First-principles data

[r²SCAN] Nb diffusion in bulk Rh (remark: this method missed its lab check): migration barrier of the Nb_Rh–V_Rh complex = 1.98 eV